GeSi3Sn2 (Imm2, no. 44) by HSE06 -> calculated band gap 0.71 eV
Na5Cl3Br2 (C2/m), (100) surface, 4.5 Å film by HSE06@PBE -> calculated smallest direct gap 5.757 eV